First-principles data

1. low-density a-InGaZnO4 model with ρ = 5.24 g·cm⁻³, O atom (bonded to 2 In and 2 Zn; to 2 In and 1 Zn without the defect; 3.00 Å from the defect) at an O vacancy holding two H (charge 0; as two H on metals; the missing O was bonded to 2 Ga and 2 Zn; nearest metals Ga at 1.8 Å, Zn at 2.1 Å, Ga at 2.7 Å, Zn at 2.7 Å and Zn at 3.6 Å): r2SCAN (remark: such values missed their lab check; a learned potential made the glass; includes a lasting rearrangement of the glass) quadrupole coupling C_Q of ¹⁷O 2.73 MHz, field-gradient asymmetry η 0.85